Simulation summary

monoclinic Zr2TiHfS8 (space group C2/m) by RPBE (remark: doubtful: it includes the strain energy of another functional's geometry) => enthalpy of formation -1.4 eV/atom
orthorhombic Co6Cu4SO12 (space group Fmm2) by PBE+U => enthalpy of formation -0.9 eV/atom
Cd2ZnTe3 (space group Imm2) by PBE => enthalpy of formation -0.5 eV/atom
tetragonal Zn4CuO5 (space group I-4m2) by LAK (remark: doubtful: it includes the strain energy of another functional's geometry) => enthalpy of formation -1.6 eV/atom
tetragonal PbSnBa2O6 (space group P4/mmm) by PBE (remark: doubtful: it includes the strain energy of another functional's geometry) => enthalpy of formation -1.9 eV/atom
orthorhombic ordered W0.5Mo0.5N (space group Pmm2) by PBE => enthalpy of formation -0.2 eV/atom
hexagonal AlY2ScO6 (space group P-6m2) by PBE => enthalpy of formation -3.4 eV/atom
trigonal NbTiCrN3 (space group P3m1) by PBEsol => enthalpy of formation -1.2 eV/atom
tetragonal SnPb (space group P4/mmm) by PBEsol => enthalpy of formation 0.1 eV/atom
L10 GaMn by PW91 => enthalpy of formation -0.1 eV/atom
hexagonal ReMoS4 (space group P-6m2) by LDA (remark: doubtful: it includes the strain energy of another functional's geometry) => enthalpy of formation -0.8 eV/atom
HfSi5N8 (space group I-4) by PET-OMat-S (machine-learned potential) => enthalpy of formation -1.0 eV/atom